Compound; Space group; Case; Theory; Result; lab value
Y2Sc3InN6; Cm; -; SevenNet-0 (machine-learned potential); "polycrystalline shear modulus in the Voigt-Reuss-Hill approximation 91.67 GPa; isotropic Young's modulus in the Voigt–Reuss–Hill (VRH) scheme 234.2 GPa"; -
SnGe; P6_3/mmc; -; PET-OMAD-S (machine-learned potential); "polycrystalline shear modulus in the Voigt-Reuss-Hill approximation 15.92 GPa; isotropic Young's modulus in the Voigt–Reuss–Hill (VRH) scheme 43.87 GPa; energy per atom referenced to the P3m1 structure 77.86 meV atom⁻¹; Poisson's ratio (Voigt–Reuss–Hill average) 0.378; isotropic aggregate V_P 3.467 km/s; S-wave velocity of the polycrystalline material 1.538 km/s"; -
Mg3ZnO4; Pm-3m; -; rigid-ion Morse (force field); "polycrystalline shear modulus in the Voigt-Reuss-Hill approximation 103.5 GPa; isotropic Young's modulus in the Voigt–Reuss–Hill (VRH) scheme 258.8 GPa; energy per atom referenced to the Cmmm structure 1.14 meV atom⁻¹"; -
Na4Cl3Br; I4/mmm; -; MACE-MPA-0+D3(BJ) (machine-learned potential); "polycrystalline shear modulus in the Voigt-Reuss-Hill approximation 15.46 GPa; isotropic Young's modulus in the Voigt–Reuss–Hill (VRH) scheme 38.05 GPa; C11 52.76 GPa; C12 8.46 GPa; C13 8.72 GPa; C33 54.43 GPa"; -
CoNi3B2; C2; -; MACE-MPA-0 (machine-learned potential); "polycrystalline shear modulus in the Voigt-Reuss-Hill approximation 102.2 GPa; isotropic Young's modulus in the Voigt–Reuss–Hill (VRH) scheme 269.4 GPa; Poisson's ratio (Voigt–Reuss–Hill average) 0.317; isotropic aggregate V_P 6.869 km/s; S-wave velocity of the polycrystalline material 3.554 km/s; θ_D from the mean sound velocity 574.3 K"; -
BaCaSn2O6; P4/mmm; -; SevenNet-0 (machine-learned potential); "polycrystalline shear modulus in the Voigt-Reuss-Hill approximation 72.74 GPa; isotropic Young's modulus in the Voigt–Reuss–Hill (VRH) scheme 185.6 GPa; C11 251.4 GPa; C12 85.61 GPa; C13 76.85 GPa; C33 257.4 GPa"; -
ZrSiC2; P3m1; -; PET-OMat-S (machine-learned potential); "polycrystalline shear modulus in the Voigt-Reuss-Hill approximation 47.77 GPa; isotropic Young's modulus in the Voigt–Reuss–Hill (VRH) scheme 129.9 GPa; C11 273.8 GPa; C12 85.81 GPa; C13 87.81 GPa; C33 330.5 GPa"; -
Ga5AlP5Sb; P3m1; -; r2SCAN; "polycrystalline shear modulus in the Voigt-Reuss-Hill approximation 50.05 GPa; isotropic Young's modulus in the Voigt–Reuss–Hill (VRH) scheme 124.2 GPa; C11 152.6 GPa; C12 49.20 GPa; C13 32.60 GPa; C33 183.6 GPa"; -
WFePtNi; P4mm; -; PET-OMat-S (machine-learned potential); "polycrystalline shear modulus in the Voigt-Reuss-Hill approximation 97.68 GPa; isotropic Young's modulus in the Voigt–Reuss–Hill (VRH) scheme 255.2 GPa; C11 399.9 GPa; C12 91.18 GPa; C13 175.9 GPa; C33 294.3 GPa"; -
Cd2SeTe; R3m; -; r2SCAN; "polycrystalline shear modulus in the Voigt-Reuss-Hill approximation 14.67 GPa; isotropic Young's modulus in the Voigt–Reuss–Hill (VRH) scheme 39.72 GPa; energy per atom referenced to the P3m1 structure -1.41 meV atom⁻¹; Poisson's ratio (Voigt–Reuss–Hill average) 0.354; isotropic aggregate V_P 3.406 km/s"; -
NbTaO4; Pmn2_1; -; PET-MAD-S 1.6 (machine-learned potential); "polycrystalline shear modulus in the Voigt-Reuss-Hill approximation 85.23 GPa; isotropic Young's modulus in the Voigt–Reuss–Hill (VRH) scheme 226.9 GPa; Poisson's ratio (Voigt–Reuss–Hill average) 0.331; isotropic aggregate V_P 6.524 km/s; S-wave velocity of the polycrystalline material 3.276 km/s; θ_D from the mean sound velocity 480.8 K"; -
rock-salt aluminum arsenide; -; -; GFN1-xTB (tight binding); "polycrystalline shear modulus in the Voigt-Reuss-Hill approximation 37.27 GPa; isotropic Young's modulus in the Voigt–Reuss–Hill (VRH) scheme 98.36 GPa; energy per atom referenced to the Pa-3 structure -105.5 meV atom⁻¹; Poisson's ratio (Voigt–Reuss–Hill average) 0.320; isotropic aggregate V_P 5.245 km/s; S-wave velocity of the polycrystalline material 2.701 km/s"; AlAs (F-43m): shear modulus 42.4 GPa, Young's modulus 116 GPa, Poisson's ratio 0.27, longitudinal speed of sound 5.7 km/s (approximate, derived from GaAs/AlAs superlattice line frequencies with elastic model, along growth axis, Raman folded acoustic phonons)
NaCuS; P4/nmm; on the lattice of NaCuSe; PET-OMat-S (machine-learned potential); "polycrystalline shear modulus in the Voigt-Reuss-Hill approximation 12.81 GPa; isotropic Young's modulus in the Voigt–Reuss–Hill (VRH) scheme 31.28 GPa; C11 48.38 GPa; C12 12.49 GPa; C13 11.40 GPa; C33 18.79 GPa"; -
Co3PtGeSi3; R3; -; PET-OMat-S (machine-learned potential); "polycrystalline shear modulus in the Voigt-Reuss-Hill approximation 67.64 GPa; isotropic Young's modulus in the Voigt–Reuss–Hill (VRH) scheme 181.6 GPa; C11 284.1 GPa; C12 147.4 GPa; C13 137.8 GPa; C33 314.6 GPa"; -
NaLaTi2O6 (sodium lanthanum titanate); P4/mmm; -; MACE-MPA-0 (machine-learned potential); "polycrystalline shear modulus in the Voigt-Reuss-Hill approximation 95.51 GPa; isotropic Young's modulus in the Voigt–Reuss–Hill (VRH) scheme 245.3 GPa; C11 330.7 GPa; C12 100.6 GPa; C13 130.3 GPa; C33 319.3 GPa"; -
WMoSi4; P2; -; PET-OMat-S (machine-learned potential); "polycrystalline shear modulus in the Voigt-Reuss-Hill approximation 130.9 GPa; isotropic Young's modulus in the Voigt–Reuss–Hill (VRH) scheme 323.9 GPa"; -